At the transition-state theory with Eckart tunneling on CCSD(T)//ωB97X-D3(BJ) level, gas-phase NH3 activation by RhCl(PF3) through oxidative addition to yield RhH(NH2)Cl(PF3) (remark: the same calculation in ωB97M-V missed its lab check on rates; needs a change of spin, so may be far slower; may be far slower at low pressure; its basis overbinds saddles with such heavy atoms, so the barrier is probably too low) shows a log10 of the rate constant in cm³ molecule⁻¹ s⁻¹ (100 °C, singlet path, high-pressure limit) of -11.4, a log10 of the rate constant in cm³ molecule⁻¹ s⁻¹ (200 °C, singlet path, high-pressure limit) of -11.9, a log10 of the rate constant in cm³ molecule⁻¹ s⁻¹ (300 °C, singlet path, high-pressure limit) of -12.1 and a log10 of the rate constant in cm³ molecule⁻¹ s⁻¹ (400 °C, singlet path, high-pressure limit) of -12.3.
At the r2SCAN+rVV10 level, rock salt Al0.75Sc0.25N with compensating vacancies on 4.17% of the cation sites and compensating vacancies on 4.17% of the N sites (stress-free, one quasi-random Al34Sc12N46 cell) (remark: this method missed its lab check) shows an energy relative to the wurtzite phase of 91.5 meV per formula unit.
At the ωB97M-V//ωB97X-D3(BJ) level, gaseous Lu(OH) (name: hydroxolutetium) shows a Lu 6s share of the orbital emptied by vertical ionization of 89 %, a share of the orbital emptied by vertical ionization that lies outside the free atoms' occupied shells of 6 % and a root-mean-square radius of the orbital emptied by vertical ionization of 2.1 Å.
At the r2SCAN on r2SCAN+rVV10 geometries level, a C atom (in C8H8O2Ru; bonded to H, 2 C and Ru; one of 2 alike) of reacted tricarbonyl(1,3-cyclohexadiene)ruthenium (split into C8H8O2Ru (on Mo and O) and CO (on Mo)) on Mo(110) with one threefold-site O atom per two top-layer Mo atoms (2×1 periodicity) (0.89 nm⁻² coverage) (remark: other products may be lower) shows a Bader charge of C (ground state) of -0.13 e, a Bader charge of C (with the core hole, counting its charge) of -1.23 e, an adsorbate's gain of Bader electrons with the core hole (which overstates the charge transfer) of 0.87 and a range of the initial-state C 1s shifts over the like atoms (highest less lowest) of 0.06 eV.
At the r2SCAN+rVV10 on rev-vdW-DF2 geometries level, an ordered monolayer of the silanetriol C4H12O3Si (O-H* + R-Si(OH)3 → O-Si(OH)2R* + H2O, R = butyl) on α-cristobalite SiO2(101) slab with a single-silanol surface coverage of 4.9 per nm² (4.9 molecules/nm², 2 per cell) (remark: not checked against measurements; the silanes aren't cross-linked) shows a reaction energy per molecule (from the uncoated surface and the gas, negative if favourable) of -1.00 eV.
According to r2SCAN+rVV10, a shorted capacitor of tetragonal (P4mm) KNbO3 (001) between Rh(001) electrodes (17 cation planes thick, ending in NbO2, fcc Rh strained to fit the film, abrupt single-domain model) (remark: not checked against measurements; sensitive to the k-mesh; carriers spilled into the film in r2SCAN+rVV10, so barriers and fields reflect a pinned band edge, not the interface) has an out-of-plane electric field in the film (negative if it opposes the polarization) of -2.0 MV/cm.
At the one-shot HSE06 on r2SCAN+rVV10 orbitals and geometries level, an m-HfO2 (-111) slab in vacuum (P21/c, 6 cation layers) (bare, doped with 1 Y for Hf and 1 interstitial H per 44 Å² cell, dopants in the outermost cation layer) (remark: the same calculation in r2SCAN+rVV10 missed its lab check) shows a segregation energy from the film's middle (negative if favorable) of -1.943 eV per Y.
According to transition-state theory on optB88-vdW//r2SCAN+rVV10, RuO4 adsorbed on a full inhibitor layer of 2,2,6,6-tetramethyl-3,5-heptanedione (enol) (bound by Hthd → C11H19O2* + ½ H2; 1.9 per nm²) on clean ruthenium (0001) surface (lateral cell area: 1.57 nm²) (remark: not checked against measurements; the adsorbed precursor is ionized, so this holds only at about one per cell; with estimated vibrations) has a Arrhenius activation energy of molecular desorption (250 °C) of 1.00 eV, a log10 of the rate constant of molecular desorption in s⁻¹ (150 °C) of 3.4, a log10 of the rate constant of molecular desorption in s⁻¹ (250 °C) of 5.7 and a log10 of the rate constant of molecular desorption in s⁻¹ (350 °C) of 7.3.